First-principles data

PET-OMat-S (machine-learned potential) predicts that CsRbCd2SbBi (Pmm2) (1 + 1 superlattice) has a shear modulus (Hill average) of 9.17 GPa, a Young's modulus (Hill average) of 23.17 GPa, a Poisson's ratio (Hill average) of 0.263, a longitudinal speed of sound in a polycrystal of 2.256 km/s, a transverse speed of sound in a polycrystal of 1.280 km/s and an elastic Debye temperature of 125.8 K.
RPA@r²SCAN predicts that NbWB₄ (#160) (1/1 SL) has an energy of formation of -0.5 eV per atom.
r2SCAN predicts that NiSnSb2 (P3m1) has a density of states within about 0.4 eV of the Fermi level of 0.570 states/eV per atom.
HSE06 gives Ga2Te3 (I41md) a median energy of the optical transitions of 5.127 eV.
r2SCAN gives MnIrPt₂ (#123) (remark: not the ground state) a longitudinal speed of sound in a polycrystal of 4.780 km/s, a transverse speed of sound in a polycrystal of 2.618 km/s and an elastic Debye temperature of 355.9 K.
PET-OMat-S (machine-learned potential) predicts that V₃Mo₃RhGa (#146) (1/1 SL) has an elastic Debye temperature of 435.6 K.
OFR2 gives NbMoN (#129) (remark: doubtful: it includes the strain energy of another functional's geometry) an energy of formation of -0.9 eV per atom.
PET-MAD-S 1.6 (machine-learned potential) predicts that ordered Pd₃Se₀.₅S₀.₅ (#38) (1/1 SL) has a volume of 16 Å³ per atom.
PET-OMat-S (machine-learned potential) predicts that Sr₂Rh (#225) has an energy of formation of -0.1 eV per atom.
r2SCAN gives In₄Sb (#164) (remark: doubtful: differences from other cells or methods may come from unequal k-meshes, smearings or other settings) a volume of 27 Å³ per atom.
PBEsol gives HfTiRhAu₃ (#99) (1/1 SL) an energy of formation of -0.6 eV per atom.
r2SCAN gives In₈BiSb (#164) (2/2 SL) an energy of formation of 0.1 eV per atom.